DFT results

## BaScSn (100) [#129], 5.0 Å thin film
HSE06 results
electronic density of states near the Fermi level (within about 0.2 eV): 1.103 states/eV per atom

## IrNi3Se8 [P-3m1], sheet, 2 layers
MS-PBEl results
electronic density of states near the Fermi level (within about 0.2 eV): 0.352 states/eV per atom

## Sc<sub>3</sub>RhAl<sub>3</sub>Sn<sub>2</sub>, (10-10) slab, roughly 12 angstroms thick, using the ordered phase's crystallographic axes, outermost scandium atoms replaced by lutetium
PBEsol results
electronic density of states near the Fermi level (within about 0.2 eV): 0.532 states/eV per atom

## ScRhCu<sub>2</sub> [#139]
PBEsol results
electronic density of states near the Fermi level (within about 0.2 eV): 0.310 states/eV per atom
avg. Fermi velocity v<sub>F</sub>: 4.635 10⁵ m/s
isotropic shear modulus μ (Hill approximation): 65.50 GPa
modulus of elasticity (Hill average): 171.9 GPa
elastic stiffness coefficient c<sub>11</sub>: 210.6 GPa
elastic stiffness coefficient c<sub>12</sub>: 144.2 GPa

## ScAuAgGa (110) [#216], 6.9 Å thin film
r2SCAN results
remark: doubtful: the cells may differ in a second way, such as a distortion that only some of them made, so their differences needn't come from the stated change
electronic density of states near the Fermi level (within about 0.2 eV): 0.591 states/eV per atom

## V7W6 [R-3m], (10-11) surface, 4.2 Å film
HSE06 results
electronic density of states near the Fermi level (within about 0.2 eV): 0.844 states/eV per atom

## Au6Cu5In, (001) film, about 13 Å thick ({110} on the underlying cubic axes)
PBEsol results
electronic density of states near the Fermi level (within about 0.2 eV): 0.294 states/eV per atom

## MoRu<sub>2</sub>Ni (100) [#44], 8.1 Å thin film
HSE06 results
electronic density of states near the Fermi level (within about 0.2 eV): 0.720 states/eV per atom

## TiCu<sub>8</sub> (110) [#139], 10.9 Å thin film
OFR2 results
electronic density of states near the Fermi level (within about 0.2 eV): 0.731 states/eV per atom

## GdSi [Pnma]
HLE17 results
electronic density of states near the Fermi level (within about 0.2 eV): 1.881 states/eV per atom
spin polarization near the Fermi level: -76.60 %
largest local spin magnetic moment μ<sub>spin</sub>: 6.696 μ_B

## Ga<sub>2</sub>AlN<sub>2</sub>As (100) [#44], 5.1 Å thin film
PBEsol results
electronic density of states near the Fermi level (within about 0.2 eV): 0.157 states/eV per atom

## HfAg, (001) slab, ~13 Å thick, outermost Hf replaced by Ti
HSE06 results
electronic density of states near the Fermi level (within about 0.2 eV): 0.279 states/eV per atom
spin polarization near the Fermi level: -49.64 %
largest local spin magnetic moment μ<sub>spin</sub>: 1.381 μ_B

## TaRuSi [P21/m], (010) surface, 7.4 Å film
HSE06 results
electronic density of states near the Fermi level (within about 0.2 eV): 0.395 states/eV per atom

## CoNiGe<sub>2</sub> (010) [#31], 15.9 Å thin film
AM05 results
electronic density of states near the Fermi level (within about 0.2 eV): 0.647 states/eV per atom

## TaPt<sub>5</sub> (010) [#12], 7.8 Å thin film
r2SCAN+SOC results
electronic density of states near the Fermi level (within about 0.2 eV): 0.704 states/eV per atom

## Rh2NdP2 [P4/nmm, No. 129]
PBEsol+SOC results
electronic density of states near the Fermi level (within about 0.2 eV): 1.702 states/eV per atom
largest local spin magnetic moment μ<sub>spin</sub>: 2.915 μ_B
maximum absolute m<sub>orb</sub> over all atomic sites: 2.534 μ_B

## Sr<sub>2</sub>PdAl [#160]
r2SCAN results
electronic density of states near the Fermi level (within about 0.2 eV): 0.811 states/eV per atom
avg. Fermi velocity v<sub>F</sub>: 4.100 10⁵ m/s

## Ti<sub>4</sub>SnBiN<sub>2</sub> [#187]
AM05 results
electronic density of states near the Fermi level (within about 0.2 eV): 0.610 states/eV per atom

## manganese aluminum (MnAl) [#141], (101) facet, 9.9 Å thin film
AM05 results
electronic density of states near the Fermi level (within about 0.2 eV): 0.778 states/eV per atom
spin polarization near the Fermi level: -20.55 %
largest local spin magnetic moment μ<sub>spin</sub>: 3.637 μ_B

## ZrMn2B2 [I4/mmm], (100) surface, 6.7 Å film
PBEsol results
electronic density of states near the Fermi level (within about 0.2 eV): 0.782 states/eV per atom
spin polarization near the Fermi level: 14.72 %
largest local spin magnetic moment μ<sub>spin</sub>: 2.478 μ_B

## LaAu<sub>2</sub>GaSi (100) [#129], 6.5 Å thin film
PBEsol results
remark: doubtful
electronic density of states near the Fermi level (within about 0.2 eV): 0.518 states/eV per atom

## Mg<sub>2</sub>LaPd (100) [#63], 10.7 Å thin film
PBEsol results
electronic density of states near the Fermi level (within about 0.2 eV): 0.771 states/eV per atom

## TiMo<sub>2</sub>RuN<sub>4</sub> [#164]
r2SCAN results
electronic density of states near the Fermi level (within about 0.2 eV): 0.655 states/eV per atom

## AgCu<sub>3</sub> (001) [#74], 7.4 Å thin film
r2SCAN results
remark: doubtful
electronic density of states near the Fermi level (within about 0.2 eV): 0.366 states/eV per atom